With PBEsol, we obtain for TaTiRu₂Rh₂Co₂ in Pmmm, orthorhombic (+2.4% biaxial strain in (001), no Poisson relaxation) a DOS within ~0.2 eV of E_F of 1.093 states/eV per atom, a strain-induced change in total energy of 26.02 meV/atom and an average in-plane stress (tensile positive) of 12.91 GPa. Calculations on PtFe₃ in P4/mmm, tetragonal with WC (remark: doubtful) yield an average v_F of 2.440 10⁵ m/s. With MACE-MPA-0 (machine-learned potential), we obtain for Co₂PdNi in P2₁/m, monoclinic a cell volume per atom of 12 Å3/atom. Calculations on Hf3ZrN4 in Cmmm with PET-MAD-S 1.6 (machine-learned potential) yield an E_f of -1.9 eV/atom.